(101) surface of α-cristobalite SiO2 with 4.9 Q³ silanols/nm², band of the O-H stretch of weakly hydrogen-bonded OH bonded to Si (3 modes per cell) at the reacting site before the step O-HfBr3* + H2O → O-HfBr2(OH)* + HBr (earlier: HfBr4 binds at O-H and loses Br as HBr), cell area 1.6 nm² | r²SCAN+rVV10 (remark: such values missed their lab check in r2SCAN+rVV10; rough for a hydrogen-bonded group) | band position with Morse anharmonic correction 3571 cm⁻¹
an adatom of K on free-standing monolayer PdSe2 (pentagonal) | HSE06 (remark: such values missed their lab check) | E(+1/0) - E_VBM 1.45 eV | E_CBM - E(+1/0) 0.76 eV | ε(+1/0) vs. vacuum -4.52 eV
amorphous oxide with a metal composition of In:Ga:Zn = 2:3:1, nearest metal to an H on metal at an O vacancy holding one H (charge -1; with two electrons trapped on metals) | r²SCAN ΔSCF (remark: not checked against measurements; a learned potential made the glass; most sites are probably less stable than at charge +1) | site-to-site variation (1σ) in the In 3d core-level shift across the 5 sites where the atom in question is In 0.29 eV
4H-SiC in P63mc, #186, defect pair of a Si-on-C antisite defect and a S-on-C substitution, 4H polytype, charge 0, C1 symmetry, local vibrational mode: the 2nd highest of 3, in a phonon gap | r2SCAN (remark: its lab check passed, but had no case like this) | harmonic vibrational frequency shift on substituting ³⁰Si for the defect's ²⁸Si -10.0 cm⁻¹
amorphous oxide with a metal composition of In:Ga:Zn = 3:1:2, O atom (bonded to 1 In, 1 Ga and 2 Zn; 3.49 Å from the defect) at interstitial H (charge -1; as a hydroxyl; nearest metals Ga at 2.4 Å, Ga at 2.5 Å, In at 2.6 Å, In at 2.7 Å and Zn at 3.2 Å) | LAK on r²SCAN geometries (remark: such values missed their lab check; a learned potential made the glass; it may ionize in a larger cell; metals trap two of the electrons, and in HSE06 such forms are almost never as stable as charge +1; the sign means little, as η is near 1) | oxygen-17 quadrupolar coupling C_Q -3.26 MHz
an antiparallel bilayer of H-WTe2 on GaS in AbbA BaB stacking, sites lettered from the bottom, anions in capitals, strained to a common lattice | r²SCAN+rVV10 (remark: not checked against measurements) | K-point valence band edge referenced to the upper vacuum level -4.914 eV | wavefunction weight on layer 1 from the bottom at the valence band edge Ev 0.00 % | wavefunction weight on layer 2 from the bottom at the valence band edge Ev 100 % | CBM at K vs. vacuum (top surface) -3.788 eV | contribution of layer 1 from the bottom to the conduction band minimum 0.00 % | contribution of layer 2 from the bottom to the conduction band minimum 100 %
amorphous oxide with a metal composition of In:Ga:Zn = 1:2:1, In atom (bonded to 5 O; 3.81 Å from the defect) at an O vacancy holding one H (charge +1; as H on metal; the missing O was bonded to 2 Ga and 1 Zn; nearest metals Ga at 1.7 Å, Zn at 2.2 Å, Ga at 2.9 Å, Ga at 3.0 Å and Zn at 3.3 Å) | r2SCAN (remark: not checked against measurements; a learned potential made the glass; includes a lasting rearrangement of the glass; without the cell's charged background, about 0.2 eV higher per unit of positive charge; with the core hole its sign may differ) | initial-state ΔBE(In 1s) vs. the In mean in the defect-free film -0.05 eV | In 1s binding energy shift without final-state effects, relative to the same atom in the absence of the defect -0.13 eV
initially bare Pd(100), after adsorbing 6.6 Cl per nm², removal of one surface atom as Pd(g), 1.21 nm² cell | RPBE//r²SCAN+rVV10 (remark: not checked against measurements; an upper bound; its electronic state is in doubt; r2SCAN+rVV10's magnetism here may be an artefact) | ΔE_rem (minimum over sites found, any ligands supplied by the surface) 2.97 eV
SrTiO3 in the cubic Pm-3m structure with 12.5% of the Ti atoms replaced by Ta (2.1×10²¹ cm⁻³), without spin-orbit coupling, periodic arrangement of neutral dopant atoms, undoped bulk r2SCAN cell dimensions | LAK on r²SCAN geometries (remark: the same calculation in HSE06 missed its lab check; forms that distort the whole host were lower) | Fermi level position above the VBM 2.982 eV | electron Drude effective mass 0.786 m_e | bare free-carrier plasmon energy 1.92 eV
the reaction AlH(CH3)2* → Al(CH3)2* + H* on Al/Ni-terminated NiAl(110) precovered with 3.7 (Cp) per nm², 1.64 nm² cell | r²SCAN+rVV10//rev-vdW-DF2 (remark: the same calculation in rev-vdW-DF2 missed its lab check on clean surfaces' barriers; the layer rearranges into a higher form than its reference, and a lower one may exist; the clean surface's cell may differ in width) | change in transition-state energy from the clean surface, with both energies relative to the gas 0.93 eV
fluorinated wurtzite ZnO(10-10), with 11.9 F per nm², ligand transfer F* + BCl3 → Cl* + BFCl2, which hands Cl to a top Zn atom (originally bonded to 4 F and 1 O; already with 1 Cl in place of as many F), 1.34 nm² cell | ωB97M-V//r²SCAN+rVV10 (remark: not checked against measurements; the surface is metastable, as it has a lower form) | energy of the deepest minimum found relative to the separated reactants -1.97 eV | energy of the separated products relative to the most strongly bound state found 0.91 eV
short-circuited TiN(111)/HfO2(001)/TiN(111) capacitor with a polar Pca2_1 film and Ti-terminated electrodes, 8 cation planes thick, rock-salt TiN strained to fit the film, abrupt single-domain model, polarization counted from cubic fluorite, with 1/2 F added for each outermost cation at its top interface, polarized away from the top interface | r²SCAN+rVV10 (remark: the same calculation in HSE06 missed its lab check) | electron barrier height for polarization directed away from the interface 1.31 eV | Φn (P pointing toward the interface) 1.26 eV | Schottky barrier for holes ΦBp (P away from the contact) 3.66 eV | hole SBH at the interface on the head side of the polarization vector 3.71 eV
the reaction HCOOH* → COOH* + H* on Rh(211) precovered with 1.7 (Cp) per nm², 1.78 nm² cell | rev-vdW-DF2 (remark: not checked against measurements; the search may have missed a lower arrangement of the layer) | surface reaction energy ΔE, each adsorbate in its own cell -0.71 eV
elementary step Si2H6* → SiH3SiH2* + H* on the Si-terminated (011) surface of MnP-type RhSi (axes b < a < c) | optB88-vdW//rev-vdW-DF2 (remark: the same calculation in rev-vdW-DF2 missed its lab check; further bonds break past the saddle) | activation energy from the adsorbed reactant 0.12 eV | saddle-point energy with respect to the gaseous reactant -0.62 eV
ordered Hf0.5Zr0.5O2 in Pc, #7, S-on-O substitution, polar orthorhombic phase, Hf and Zr in alternate (001) planes, charge +3, spin 1/2, on the O site with 2 Hf and 1 Zr at a mean 2.11 Å, about C1 symmetry, nucleus: S with 1 O at 1.64 Å, 1 Zr at 2.46 Å and 3 Hf at 2.51 to 3.03 Å, part of the defect and with the most spin | HSE06 (remark: this charge is never the stable one; the isotropic part lacks core polarization) | smallest-magnitude principal value of the ³³S hyperfine tensor 65.6 MHz | ³³S HFC tensor principal component (intermediate in magnitude) 69.6 MHz | largest-magnitude principal value of the ³³S hyperfine tensor 210 MHz
individual Sr atom on a free-standing 1H-MoSe2 monolayer in which O occupies one Se site of the upper Se plane | RPBE on r²SCAN+rVV10 geometries (remark: the same calculation in r2SCAN+rVV10 missed its lab check) | adsorption energy at the most stable site, relative to the isolated atom (positive = bound) 1.18 eV | energy at the penetration transition state, referenced to the free atom 4.14 eV | energy at the most stable site relative to an adatom on the pristine sheet -0.77 eV | ETS for penetration vs. adatom on the pristine sheet 4.55 eV
amorphous oxide with a metal composition of In:Ga:Zn = 5:1:6, Ga atom (with a share of the trapped electrons; neighbours O at 1.91, 1.92 and 2.02 Å; nearest metal Zn at 2.54 Å; 1.55 Å from the defect) at an O vacancy with one H 2.7 Å away (charge -1; as H on metal; the missing O was bonded to 1 In, 1 Ga and 1 Zn; the metals nearest to the vacant site are Ga at 1.6 Å, Zn at 1.7 Å, In at 2.3 Å, Zn at 3.2 Å and Zn at 3.7 Å) | HSE06 on r²SCAN geometries (remark: such values missed their lab check; a learned potential made the glass; it may ionize in a larger cell; metals trap two of the electrons, and in HSE06 such forms are almost never as stable as charge +1) | ⁷¹Ga QCC (C_Q) -27.2 MHz | EFG tensor asymmetry 0.82
Cl at the Σ17 (530)/[001] STGB of body-centered cubic W, W substitutional site, 0.6 Å off the boundary plane, 1 solute/0.88 nm² | r2SCAN (remark: this method missed its lab check) | dopant or impurity segregation energy, bulk W substitutional site as zero (negative if trapped) -2.80 eV
tetragonal Al3Ti in I4/mmm, #139, K diffusing by the vacancy mechanism, at an Al lattice site with a paired Al vacancy, rich limits bounded by the pure elements or by spontaneously forming vacancies, no competing compounds included | RPBE on r²SCAN geometries (remark: the same calculation in r2SCAN missed its lab check; diffusion in real samples may be far faster) | Q with thermal equilibrium vacancies (Ti-rich limit) 2.51 eV | Q with thermal equilibrium vacancies (Al-rich limit) 3.03 eV
Ru(10-10) surface carrying 17.4 adsorbed bromine atoms per nm², with no termination before adsorption, 0.92 nm² surface cell | r²SCAN+rVV10 (remark: a lower structure may exist; a rebuilt layer, which a real surface needn't reach; its electronic state is in doubt; r2SCAN+rVV10's magnetism here may be an artefact) | broken backbonds per supercell 16
antipolar o-Hf0.75Zr0.25O2 (Pbca) with 6.25% La cation substitution compensated by 1.56% vacancies on the O sublattice, fully relaxed, single Hf23Zr7La2O63 SQS | r²SCAN+rVV10 | average Bader charge of La 2.14 e | average Bader charge of Hf 2.73 e | average Bader charge of Zr 2.68 e | average Bader charge of O -1.36 e
2H-MoS2, defect pair of H at an interstitial site and a Se-on-S substitution, 2H phase, at the experimental lattice parameters, q = -1 | r2SCAN | average Bader charge of 2 S atoms 2.5 Å from the defect center -0.64 e | average Bader charge of 2 S atoms 2.6 Å from the defect center -0.64 e | Bader charge of one S atom 2.9 Å from the defect center -0.43 e | average Bader charge of 2 Mo atoms 3.1 Å from the defect center 1.19 e | average Bader charge of 2 S atoms 3.6 Å from the defect center -0.63 e | Bader charge of one Mo atom 4.0 Å from the defect center 1.19 e
amorphous oxide with a metal composition of In:Ga:Zn = 2:1:2, Zn atom (bonded to 4 O at 1.94 to 2.03 Å), pristine structure from quench run 5 | r²SCAN with semicore states (remark: such values missed their lab check; a learned potential made the glass) | QCC C_Q for Zn-67 27.9 MHz
wurtzite AlN in P63mc, #186, defect pair of a Zr-on-Al substitution and a Hf-on-Al substitution, charge -1, spin 1/2, about Cs symmetry, nucleus: Zr with 5 N at 2.11 to 2.67 Å, part of the defect and with the most spin | DD-PBE0 on HSE06 geometries (remark: hardly checked against measurements for such a metal; much of the isotropic part may be the PAW potential's error; the isotropic part is numerically unsure by about 3 MHz; the orbital term is left out, and may be large; the isotropic part lacks core polarization) | isotropic hyperfine parameter a for zirconium-91 5.31 MHz
perovskite SrZrO3 with 1 In for Zr and 1 interstitial H in 8 formula units, lowest arrangement found, stress-free, space group P1, pseudocubic axes a ≤ b ≤ c, single domain at 0 K and fixed strain | LDA (remark: the same calculation in r2SCAN+rVV10 missed its lab check) | mean zero-frequency dielectric permittivity ε(0) 29.4 | static relative permittivity along the a axis 25.8 | static dielectric constant along b 27.5 | static permittivity parallel to the c axis 34.8
rutile GeO2 in P42/mnm, #136, defect pair of a vacancy on the O sublattice and a N-on-O substitution, charge 0, spin 1/2, about C2v symmetry, nucleus: O with 3 Ge at 1.87 to 1.93 Å, 3.99 Å from the atom with the most spin, mean of 4 alike | DD-PBE0 on HSE06 geometries (remark: this charge is never the stable one) | isotropic ¹⁷O hyperfine constant A_iso -23.3 MHz | anisotropic ¹⁷O hyperfine coupling constant b (A∥ = a + 2b) -1.95 MHz | CQ(¹⁷O) 7.79 MHz | spin-up minus spin-down electron count in the atom's Voronoi cell 0.019 electrons
ZrO2 (polar orthorhombic Pca2₁) doped with Nd on 6.25% of the cation sublattice and charge-balanced by vacancies on 1.56% of O sites, epitaxially strained to the (111) plane of the polar phase at -2% biaxial strain, in its own lowest-energy orientation, single Zr30Nd2O63 SQS | LDA (remark: not checked against measurements) | shortest edge length of the pseudo-cubic unit cell 5.029 Å | median of the three pseudocubic lattice parameters 5.057 Å | largest of the three pseudocubic cell lengths 5.183 Å
perovskite-phase SrZrO3 with 2 yttrium substituted for zirconium and 1 oxygen vacancy for every 8 formula units, lowest-energy configuration found, zero stress, space group Pm | PBEsol (remark: not checked against measurements) | lowest optical phonon frequency at q = 0 (39-atom cell, no non-analytic correction) 24 cm⁻¹ | ω_max(Γ) (optical modes, 39-atom cell, no LO-TO splitting) 758 cm⁻¹
gaseous Pt(CO)2(PH3), name: dicarbonyl(phosphine)platinum | binary-encounter-Bethe (BEB) theory on G0W0 levels//ωB97X-D3(BJ) (remark: not checked against measurements) | ionization rate constant Kiz for Maxwellian electrons at Te = 2 eV 8.4e-16 m³/s | ionization rate constant Kiz for Maxwellian electrons at Te = 3 eV 5.4e-15 m³/s | ionization rate constant Kiz for Maxwellian electrons at Te = 5 eV 2.9e-14 m³/s | ionization rate constant Kiz for Maxwellian electrons at Te = 10 eV 1.4e-13 m³/s
reaction Pt(CH2CHCH2)* + O* → Pt(CH2CHCH)* + OH* on the Pt(111) surface | optB88-vdW//rev-vdW-DF2 (remark: the same calculation in rev-vdW-DF2 missed its lab check) | activation barrier with respect to the separately adsorbed reactants 1.44 eV
hexagonal Ti in P63/mmc, #194, one phosphorus atom captured by a single vacancy, equilibrated vacancies, P_P2 = 1 bar, provided no compound phase forms | r2SCAN (remark: not checked against measurements; beyond the dilute limit, so only a formal value) | log₁₀ ceq (dissolved P atoms per host atom, T = 100 °C) 32.9 | log₁₀ ceq (dissolved P atoms per host atom, T = 400 °C) 16.4 | log₁₀ ceq (dissolved P atoms per host atom, T = 800 °C) 8.8
orthorhombic TiSi2 in Cmcm, #63, Zr solute, element-rich limits at μi = μi(pure element) or where a vacancy formation energy reaches zero, other compounds neglected | RPBE on r²SCAN geometries (remark: the same calculation in r2SCAN missed its lab check; this route is in doubt) | activation energy for Ti-vacancy-mediated diffusion at equilibrium under Ti-rich conditions, referenced to the most stable site 7.49 eV | equilibrium Ea for Ti-vacancy-assisted diffusion from the ground-state site, Si-rich 6.11 eV